First-principles data

Crystal; Symmetry; Functional; Result
LiEuBO3; C2/m; r2SCAN meta-GGA; "dNN(B–O) 1.38 angstrom; dNN(Li–O) 2.11 angstrom; dNN(Eu–O) 2.54 angstrom"
CaLa2Mg5; I4/mmm; r2SCAN meta-GGA; "dNN(Ca–Mg) 3.24 angstrom; dNN(Mg–Mg) 3.24 angstrom; dNN(La–Mg) 3.38 angstrom"
Co2ZnGe2; Pmma; r2SCAN meta-GGA; "dNN(Co–Ge) 2.35 angstrom; dNN(Zn–Zn) 2.50 angstrom"
K2AcSbTe4; P2/m; r²SCAN+rVV10; "dNN(Sb–Te) 3.13 angstrom; dNN(Ac–Te) 3.30 angstrom; dNN(K–Te) 3.45 angstrom"